At the DFT (PBEsol) level, tetragonal Mn1 Se4 Si1 Tl2 (I-42m) shows a mean electron mass of 0.31 electron masses.

At the non-SCC DFTB+LJ (tight binding) level, monoclinic C₂₂H₁₈B₂ (P2₁/c) (at 8 gigapascals) (remark: doubtful) shows a mean electron mass of 4.35 electron masses.

At the DFT (r2SCAN) level, ScAgS2 (P3m1) shows a mean electron mass of 0.93 electron masses.

According to PBEsol+D3(BJ), CO2 (P42/mnm) (at 1.5 GPa) has a mean electron mass of 0.81 electron masses.

According to DFT (r2SCAN), rhombohedral Al5 As3 Ga2 P4 (R3m) (+1% (10-10) biaxial strain) has a mean electron mass of 0.35 electron masses.

At the rev-vdW-DF2 level, P2S3 (Pnma) shows a mean electron mass of 0.34 electron masses.

At the r2SCAN+rVV10 level, tetragonal As1 B2 P1 (I-42d) shows a mean electron mass of 0.29 electron masses.

According to DFT (r2SCAN), orthorhombic Cs1 In1 Te2 (Ama2) has a mean electron mass of 0.78 electron masses.